DFT results

Calculations on HfZrTa3NbC6 [Cm] (uniaxially strained by +0.75% along [001]) with r2SCAN yield a D(E) averaged from about 0.4 eV below to about 0.4 eV above EF of 0.288 states/eV per atom, an energy difference ΔE with respect to the unstrained lattice of 0.956 meV/atom and a uniaxial tensile stress (negative in compression) of 3.675 GPa. Calculations on NbMn2 [P63/mmc] (no spin) with PBE yield a D(E) averaged from about 0.4 eV below to about 0.4 eV above EF of 1.492 states/eV per atom and an energy difference ΔE with respect to the ferromagnetically initialised state of 0.81 meV per Mn atom.